Formula; Symmetry; System; Theory; Remark; ΔE_sub [eV]
Ca2Rh4Sn3Sb; C222, #21; substitutional Ga impurity at the Sn site (Ga(Sn)) (4-fold site), 1 in 9; r²SCAN; -; -0.3
enargite-type copper thiophosphate; -; substitutional Se impurity at the S site (Se(S)) (site 1 of 3), 1 in 16; PBEsol+D3(BJ); doubtful: it includes the strain energy of another functional's geometry; 0.9